First-principles data

(11-20)-oriented Cd2SnPb2S5 surface (R3m), 4.0 Å thick; DFT (PBEsol); surface energy σ 0.23 J m-2